| compound | case | method | remark | reaction energy for filling the oxygen vacancy with ½N2 (charge state 0 → -1, Fermi level at the CBM, negative if favorable) [eV] | reaction energy for filling the oxygen vacancy with ½N2 (charge state +2 → -1, Fermi level at the CBM, negative if favorable) [eV] |
|---|---|---|---|---|---|
| N on O's site in amorphous InGaZnO4 of low density (5.24 g/cm³) | at an O site originally bonded to Zn at 1.99 Å, Zn at 2.00 Å, In at 2.05 Å, In at 2.16 Å | r²SCAN | a learned potential made the glass; not checked against measurements, and a related check on crystals missed; one site in one model | 0.61 | 0.78 |